[harmonic transition-state theory on r2SCAN+rVV10//rev-vdW-DF2] the reaction Al(CH3)3Cl* → Al(CH3)2Cl* + CH3* on Al/Sc-terminated Al3Sc(111) (remark: the same calculation in rev-vdW-DF2 missed its lab check on barriers): log10 of the backward rate constant in s⁻¹ (300 °C, per site at unit coverages) = 2.7
[HSE06 at r2SCAN's lattice] monoclinic ZrO2 (P21/c), Hf on Zr's site next to interstitial H, charge -1, C1 symmetry: mean distance from H to 2 Zr neighbours (for the defect's H) = 2.016 Å
[PBEsol] corundum (alumina), nearest-neighbor Vac_O–N_O pair, lowest-energy structure on the migration pathway (remark: a rival form or path lies close; not checked against measurements): relaxation volume (charge -1, Fermi level at the valence band top) = 1.8 Å³, relaxation volume (charge -1, Fermi level at the conduction band bottom) = -6.3 Å³
[ωB97X-D3(BJ)] vapor-phase ligand metathesis of RhCl3 with AlH3 giving RhHCl2 and AlH2Cl (remark: a ground state's spin is unsure): Rh-Cl distance (reacting bond in the first reactant) = 2.16 Å, Rh-Cl Mayer bond order (reacting bond in the first reactant) = 1.09, Hirshfeld charge on the Rh in the first reactant = 0.47 e
[HSE06] zincblende Si0.5Ge0.5, S_Si, chemically ordered alloy, total spin moment of 1 μ_B in the +1 charge state and 0 μ_B in the 0 charge state (remark: such values missed their lab check): relaxation energy (charge +1, from the geometry of charge 0) = 0.03 eV, Huang Rhys factor (charge +1, from the geometry of charge 0) = 0.95, effective phonon energy (charge +1, along the +1/0 configuration coordinate) = 27 meV, relaxation energy (charge 0, from the geometry of charge +1) = 0.03 eV, Huang Rhys factor (charge 0, from the geometry of charge +1) = 0.93, effective phonon energy (charge 0, along the +1/0 configuration coordinate) = 27 meV
[RPBE + transition-state theory with a kT/h prefactor] near-interface trivalent silicon (two N back bonds, one O back bond), Si2N2O on Si(001), 3.5 Å into the amorphous Si2N2O from interface 1, total charge 0, reaction: Si-H + H2O → Si-OH + H2 (remark: one path at one site in one model; not checked against measurements): log10 of the zero-point-corrected forward rate per second (at 125 °C) = -4.7, log10 of the zero-point-corrected forward rate per second (at 400 °C) = 2.7, log10 of the zero-point-corrected reverse rate per second (at 125 °C) = -6.6, log10 of the zero-point-corrected reverse rate per second (at 400 °C) = 1.6
[HSE06 (relaxed in HSE06)] hydrogen interstitial (H_i) in a-In-Ga-Zn-O with In:Ga:Zn = 1:3:2, site average (remark: a learned potential made the glass; not checked against measurements; in r2SCAN it would probably ionise first at some sites): lowest single-hop barrier (charge -1, H moves among the metals) = 0.78 eV
[r²SCAN] a Si dangling bond (backed by three Si) near the interface of Al2O3 on Si(001), 0.9 Å into the Si from interface 1, the upper (001) face of Si against Al2O3, total charge +1, reaction: Si-H + H in a bond of the channel → bare Si + H2 (remark: one path at one site in one model; an end point may not be fully relaxed; the path dips below its end; the same calculation in HSE06 missed its lab check): energy of the final state relative to the neutral dangling bond alone, H2 in the gas and a hole at the valence edge of Si = 0.50 eV
[ωB97X-D3(BJ)] gaseous Si(CH3)2(OSiH3)(N(CH3)2): dipole moment = 1.45 D
[B2GP-PLYP-D3(BJ)//ωB97X-D3(BJ)] As–H bond cleavage on electron attachment to gas-phase AsH giving H⁻ and neutral As (remark: not checked against measurements): thermochemical threshold energy at 0 K = 2.17 eV
[HSE06//r2SCAN+rVV10] initially bare m-HfO2(-111) after substitution of 0.8 O/nm² by 2 Cl per O removed, reaction O(surface) + Cl2(g) → 2 Cl(surface) + 1/2 O2(g), lateral cell area of 1.31 nm² (remark: not checked against measurements): mean reaction energy (from zero up to this coverage) = -1.37 eV
[r²SCAN] ruthenium aluminide (RuAl) (Pm-3m), ruthenium–aluminum divacancy (remark: not checked against measurements; its lowest form is 2 × Ru vacancy plus Ru on Al's site; a lower path may exist; uses lower magnetic states in which it wasn't relaxed; an unusually large prefactor, for which the harmonic approximation is untested): Vineyard attempt frequency = 6500 THz
[harmonic transition-state theory on optB88-vdW//rev-vdW-DF2] reaction CoCp(CO)* → Co(CO)* + (Cp)* on Al/Co-terminated CoAl(110) (remark: the same calculation in rev-vdW-DF2 missed its lab check on barriers; DFT didn't follow the whole path): log10 of the forward rate constant in s⁻¹ (200 °C) = -0.2, log10 of the forward rate constant in s⁻¹ (300 °C) = 2.2, log10 of the forward rate constant in s⁻¹ (400 °C) = 3.8, log10 of the backward rate constant in s⁻¹ (300 °C, per site at unit coverages) = 9.7
[LAK on r2SCAN geometries] amorphous indium gallium zinc oxide with an atomic ratio of In:Ga:Zn = 1:1:2, O atom (bonded to 1 In and 2 Zn; 2.73 Å from the defect) at interstitial H (charge -1; as H on metal; nearest metals Ga at 1.6 Å, Zn at 2.1 Å, Ga at 2.6 Å, Zn at 2.7 Å and Ga at 3.1 Å) (remark: such values missed their lab check; a learned potential made the glass; usually not the lowest form at this charge): quadrupole coupling C_Q of ¹⁷O = 4.88 MHz
[r²SCAN] titanium disilicide (TiSi2) (Fddd), freestanding (001) thin film (t = 0.43 nm), cell axes a, b, c in order of increasing length, atomic layers: 2, temperature: 300 K, transport direction: [100] (remark: not checked against measurements): ballistic conductance per width (Fermi level shifted by -0.2 eV) = 3.72 G₀/nm, ballistic conductance per width (Fermi level shifted by -0.1 eV) = 4.21 G₀/nm, ballistic conductance per width (Fermi level shifted by +0.1 eV) = 4.38 G₀/nm, ballistic conductance per width (Fermi level shifted by +0.2 eV) = 4.13 G₀/nm
[LAK] AsPd3 (I-4), geometry optimized at the r²SCAN level: ballistic conductance per area (across the (001) plane) = 0.396 ×10¹⁵ S/m², ballistic conductance per area (across the (100) plane) = 0.253 ×10¹⁵ S/m², ballistic conductance per area (across the (110) plane) = 0.258 ×10¹⁵ S/m², ballistic conductance per area (across the (101) plane) = 0.376 ×10¹⁵ S/m², ballistic conductance per area (across the (111) plane) = 0.362 ×10¹⁵ S/m²
[HSE06] hexagonal lanthanum oxide, Vac_La, M_tot = 1 μ_B at q = 0, M_tot = 0 μ_B at q = -1, metastable state at q = 0 (remark: the same atoms are lower as another defect; such energies were too low in their lab check): vertical emission energy if radiative (electron capture at charge 0) = 3.37 eV
[optB88-vdW//rev-vdW-DF2] CCHNCC adsorbed on Ni(111) (remark: the same calculation in rev-vdW-DF2 missed its lab check): formation energy (against CH4(g), NH3(g) and H2(g)) = 6.35 eV
[DLPNO-CCSD(T)/CBS//B3LYP-D4 plus ωB97M-V/SMD solvation with no outer waters] aqueous-phase ligand exchange [Zn(C2O4)(H2O)4] + C2O4²⁻ → [Zn(C2O4)2(H2O)]²⁻ + 3 H2O, ligand, in any protonation state: oxalate (remark: the same calculation in ωB97M-V/SMD missed its lab check; the method's mean absolute error on like measurements is 9.5 log units): log10 of the binding constant at 25 °C = 13.3
[r²SCAN] Sn at the Σ9 symmetric tilt grain boundary with [1-10] tilt axis and (221) habit plane in fcc Au, A = 0.77 nm² per solute (remark: only its sign was checked against measurements): Rice-Wang change in the work of separation per solute atom (negative if embrittling) (solute at its most stable site on either fracture surface) = -0.66 eV, change in the work of separation per area (solute at its most stable site on either fracture surface) = -0.14 J/m²
[PBE0-D3(BJ)] gaseous Al(CH3CH(CH2)CH3)2I: Al-C distance (centre to ligand) = 1.954 Å, Al-I distance (centre to ligand) = 2.506 Å, intrinsic atomic orbital charge on the central Al = 0.91 e, Bader charge on the central Al = 2.23 e
[HSE06-D3//r2SCAN+rVV10] TiCl4 adsorbed on bare rutile SnO2(110), coverage 0.78 per nm², reacted: split into TiCl3 (on O and Sn) and Cl (on Sn), 1 Ti-Cl bond opened (remark: not checked against measurements; depends on the slab's thickness; other products may be lower): reactive adsorption energy from the gas (negative if exothermic) = -3.98 eV
[r2SCAN with HSE06 band edges] sinoite (disilicon dinitride oxide), Pt_Si, each chemical potential set to the energy per atom of the pure element (remark: not converged with the cell's size; not checked against measurements): formation energy with Fermi level in mid gap = 8.76 eV, most stable charge with Fermi level in mid gap = -1 e
[rev-vdW-DF2] ZnZr2 (I4/mmm) (remark: not checked against measurements; has imaginary modes): formation energy = -0.18 eV/atom
[harmonic transition-state theory on r2SCAN+rVV10//rev-vdW-DF2] the reaction Al(acac)(CH3)2* → Al(acac)(CH3)* + CH3* on Co(0001), acac: acetylacetonate (remark: the same calculation in rev-vdW-DF2 missed its lab check on barriers; its magnetic state may differ from rev-vdW-DF2's; no saddle, as the path falls straight to the products): log10 of the forward rate constant in s⁻¹ (200 °C) = 12.9, log10 of the forward rate constant in s⁻¹ (300 °C) = 12.9, log10 of the forward rate constant in s⁻¹ (400 °C) = 12.8, log10 of the backward rate constant in s⁻¹ (300 °C, per site at unit coverages) = 8.4, log10 of the reaction probability per collision from the gas (300 °C) = 0.0
[transition-state theory on rev-vdW-DF2//r2SCAN+rVV10] β-Si3N4(0001) with 6.0 OH and 6.0 NH per nm², reaction O-[C3H9Si]* + HfCl4 → O-HfCl3* + [C3H9Si]Cl at a full inhibitor layer of (dimethylamino)trimethylsilane (bound by SiMe3(NMe2) + H* → SiC3H9* + C2H7N; 2.0 per nm²), less one molecule per cell,, 1.50 nm² cell, gas at 10 Pa (remark: not checked against measurements; the slab has a lower form; with estimated vibrations): log10 of the net rate per site in s⁻¹, ignoring competing reactions (150 °C) = -27.5, log10 of the net rate per site in s⁻¹, ignoring competing reactions (250 °C) = -19.8, log10 of the net rate per site in s⁻¹, ignoring competing reactions (350 °C) = -15.7
[scalar-relativistic PBE0] pair of neutral Cu and Cd atoms in vacuum, spin treatment: unrestricted, state: lowest found (remark: unlike r2SCAN's): net number of unpaired spins (0.5 Å apart) = 1, net number of unpaired spins (0.8 Å apart) = 1
[r2SCAN+rVV10 on rescaled rev-vdW-DF2 geometries] P(ads) on the Si-terminated (111) face of CoSi2, P coverage 2.0 atoms/nm², lowest-energy site (remark: the same calculation in rev-vdW-DF2 missed its lab check on pure metals; the thin clean slab is slightly more stable with its upper planes slid): adsorption energy (P taken from gaseous PH3 minus 3/2 H2, negative if exothermic) = -0.55 eV
[HSE06] aluminum nitride (AlN), nearest-neighbor O_N–Li_Al pair, most stable configuration of each charge state (remark: not checked against measurements): relaxation volume (charge 0) = 1.8 Å³, slope of the formation energy with tensile biaxial strain in the (001) plane (charge 0) = -88 meV/%, slope of the formation energy with tensile strain under uniaxial stress along [100] (charge 0, minimum over orientations) = -34 meV/%, slope of the formation energy with tensile strain under uniaxial stress along [100] (charge 0, maximum over orientations) = -26 meV/%
[harmonic transition-state theory on RPBE//rev-vdW-DF2] the reaction PH* → H* + P* on Co/Si-terminated CoSi(100): log10 of the forward rate constant in s⁻¹ (200 °C) = 13.0, log10 of the forward rate constant in s⁻¹ (300 °C) = 13.0, log10 of the forward rate constant in s⁻¹ (400 °C) = 13.1, log10 of the backward rate constant in s⁻¹ (300 °C, per site at unit coverages) = 12.3
[optB88-vdW//rev-vdW-DF2] N2* → 2 N* on NH-precovered Ir(111) (7.8 NH/nm²), simulation cell of 1.03 nm² in the surface plane (remark: not checked against measurements; the layer rearranges into a higher form than its reference, and a lower one may exist): reaction energy (each species adsorbed separately) = 1.78 eV
[r2SCAN ΔSCF on r2SCAN+rVV10 geometries] pristine NiAl (110) facet, surface Ni atom (bonded to 6 Al and 4 Ni, and to C of the adsorbate; level with the adsorbate-free surface's top heavy atom) beside intact adsorbed CO, adsorption density 1.08 nm⁻² (remark: its lab check passed, but had no case like this): core-level Ni 2p3/2 binding energy (from the Fermi level, calibrated to one measured line) = 853.71 eV, core-level Ni 2p3/2 binding-energy shift (relative to the substrate's own line) = 0.84 eV, initial-state part of the Ni 2p3/2 shift (relative to the substrate's own line) = 0.93 eV, final-state (screening) part of the Ni 2p3/2 shift (relative to the substrate's own line) = -0.09 eV